initially bare cubic TaN(100), then modified (added Cl: 1.3 per nm²), recoil ejection of Cl from the surface, kick along the outward normal to the Cl atom, which has 1 Cl-Ta bond to the surface and is outermost, 0.77 nm² cell at 0 K, one trajectory after a recoil of 4.672 eV by r2SCAN molecular dynamics (remark: the fragment may still share charge with the slab where its flight was stopped) → m(Cl) within the atomic spheres at t = 10.37 fs 0.00 Bohr magnetons, m(Cl) within the atomic spheres at t = 22.63 fs 0.00 Bohr magnetons, m(Cl) within the atomic spheres at t = 36.84 fs 0.00 Bohr magnetons, m(Cl) within the atomic spheres at t = 50.3 fs 0.00 Bohr magnetons, m(Cl) within the atomic spheres at t = 67.14 fs 0.00 Bohr magnetons